First-principles data

At the DFT (r2SCAN) level, an O vacancy with added F near the interface of amorphous SiO2 on amorphous InGaZnO4 (2.2 Å into the amorphous InGaZnO4 from interface 2) (remark: one site in one model; the defect moves or rebonds away from this site; an unsure charge correction; a lower structure may be missing; not checked against measurements) shows a binding energy of F relative to interstitial F at 5.1 Å into the amorphous InGaZnO4, positive for bound, E_F at the a-InGaZnO4 VBM of 0.59 eV, an E_bind (> 0 if bound) relative to interstitial F 5.1 Å into amorphous InGaZnO4, E_F at mid-gap (a-InGaZnO4) of 1.63 eV and a F binding energy relative to interstitial F 5.1 Å into a-InGaZnO4, positive if bound, E_F at the CBM of a-InGaZnO4 of 1.63 eV.